Simulation summary

Calculations on the aqueous cleavage of the Si-Si bond of Si(SiH3)(OH)2-SiH3 (a cluster model of silicon) by F⁻ (6 further explicit waters, etchant at 1 mol/L, associative path) with r2SCAN-D4/SMD//B3LYP-D4 (remark: this method missed its lab check) yield a Gibbs energy barrier at 25 °C (largest rise from the reactants or any minimum reached first) of 41.7 kJ/mol and a log10 of the Eyring rate per bond in s⁻¹ (25 °C, 1 mol/L of etchant) of 5.5. With PBE0-D3(BJ)/SMD//B3LYP-D4, we obtain for the aqueous reaction of water with the SiBN model cluster SiF$_{3}$-NHBH$_{2}$ that breaks the Si–N bond (3 further explicit waters, in pure water, an alternative to the lowest path found, associative path) (remark: this method missed its lab check; rough, as a constrained structure stands in for a saddle; a structure keeps a stray imaginary mode; ωB97M-V's Si-N barriers are far below those from measured etch rates) a Gibbs energy barrier at 25 °C (largest rise from the reactants or any minimum reached first) of 47.6 kJ/mol. Calculations on the aqueous reaction of water with the CdSe model cluster Cd(OH)(H$_{2}$O)$_{2}$-SeH that breaks the Cd–Se bond (3 further explicit waters, in pure water, hydrolysis) with PBE0-D3(BJ)/SMD//B3LYP-D4 (remark: this method missed its lab check; the metal has fewer neighbors than in many solids, so may react far more easily than its film; the metal may hold too few waters; ωB97M-V's barriers on metals are below measured ones) yield a Gibbs energy barrier at 25 °C (largest rise from the reactants or any minimum reached first) of 63.6 kJ/mol and a log10 of the Eyring rate per bond in s⁻¹ (25 °C, in pure water) of 1.6. With ωB97M-V/C-PCM//B3LYP-D4, we obtain for the aqueous cleavage of the Si-C bond of Si(OH)2-CH2 in the ring Si(OH)2CH2(SiH2CH2) (a cluster model of SiC or SiCO) by HF (3 further explicit waters, etchant at 1 mol/L, an alternative to the lowest path found, dissociative path) (remark: this method missed its lab check; rough, as a constrained structure stands in for a saddle) a Gibbs energy barrier at 25 °C (largest rise from the reactants or any minimum reached first) of 122.2 kJ/mol. With ωB97M-V/C-PCM//B3LYP-D4, we obtain for the aqueous cleavage of the Ti-O bond of Ti(OH)F2-OTi(OH)3 (a cluster model of TiO2) by HF2⁻ (3 further explicit waters, etchant at 1 mol/L, a path on which the metal first binds the new group) (remark: this method missed its lab check; the metal has fewer neighbors than in many solids, so may react far more easily than its film; the metal may hold too few waters; ωB97M-V's barriers on metals are below measured ones; forms with a further bridge, which can be much lower, were left out) a Gibbs energy barrier at 25 °C (largest rise from the reactants or any minimum reached first) of 72.4 kJ/mol and a log10 of the Eyring rate per bond in s⁻¹ (25 °C, 1 mol/L of etchant) of 0.1. With ωB97M-V/C-PCM//B3LYP-D4, we obtain for aqueous acid attack by H$_{3}$O⁺ on cluster-modeled SiGe (Si(GeH$_{3}$)$_{2}$(OH)-GeH$_{3}$) with hydrolytic Si-Ge bond rupture (3 further explicit waters, etchant at 1 mol/L, an alternative to the lowest path found, associative path) (remark: this method missed its lab check; probably too high, as the hydronium must stay beside the bond; ωB97M-V's barriers for Ge and SiGe are far above those from measured etch rates) a Gibbs energy barrier at 25 °C (largest rise from the reactants or any minimum reached first) of 163.0 kJ/mol. With ωB97M-V/SMD//B3LYP-D4, we obtain for Si–O bond cleavage in Si(OH)F$_{2}$-OSiH$_{3}$ (a cluster model of SiO$_{2}$) by H$_{3}$PO$_{4}$ together with H$_{3}$O⁺ in aqueous solution (3 further explicit waters, etchant at 1 mol/L, its parts already together, associative path) (remark: this method missed its lab check) a Gibbs energy barrier at 25 °C (largest rise from the reactants or any minimum reached first) of 64.0 kJ/mol and a log10 of the Eyring rate per bond in s⁻¹ (25 °C, 1 mol/L of preassociated etchant) of 1.6. With ωB97M-V/C-PCM//B3LYP-D4, we obtain for the reaction of the HF$_{2}$⁻ anion with SiF$_{3}$–OSi(OH)$_{3}$ (model compound for SiO$_{2}$) that cleaves the Si–O linkage in water (6 further explicit waters, etchant at 1 mol/L, an alternative to the lowest path found, associative path) (remark: this method missed its lab check; rough, as a constrained structure stands in for a saddle) a Gibbs energy barrier at 25 °C (largest rise from the reactants or any minimum reached first) of 34.1 kJ/mol.